{"compound": "TiVS2", "space_group": "P-31m", "method": "PBEsol", "remark": "doubtful", "mixing energy relative to TiS and VS in the P63/mmc structure [meV per atom]": 9.285}